DFT results

| Crystal | Space group | Method | Formation energy [eV/atom] |
|---|---|---|---|
| LiYMo2O8 | P-1 | r2SCAN meta-GGA | -2.60 |
| Ag4MgO6 | R-3m | r2SCAN meta-GGA | -0.57 |
| Pt2GaTe3 | P-3m1 | r2SCAN+rVV10 | -0.43 |
| SrHgF4 | P4/mmm | r2SCAN meta-GGA | -2.92 |
| La4Pt3Ga16 | P4/mmm | r2SCAN meta-GGA | -0.69 |
| TbErGeBr2 | P3m1 | r2SCAN+rVV10 | -1.68 |
| LaIr4Ga | P6/mmm | r2SCAN meta-GGA | -0.57 |
| TaNb3W2Mo6 | Immm | r2SCAN meta-GGA | -0.08 |
| SrAuGa2Ge | Imm2 | r2SCAN meta-GGA | -0.53 |
| Nd2Sb | I4/mmm | r2SCAN+rVV10 | -1.04 |
| VCrMn3 | Cmcm | r2SCAN meta-GGA | -0.10 |
| Sc5Ru2 | C2/c | r2SCAN meta-GGA | -0.40 |
| BaLa2CrO5 | Immm | r2SCAN+U | -3.12 |
| Mg7Pd2Ag | P3m1 | r2SCAN meta-GGA | -0.28 |
| MgTaRu2 | Fm-3m | r2SCAN meta-GGA | -0.39 |
| NiCuP | P4/nmm | r2SCAN meta-GGA | -0.27 |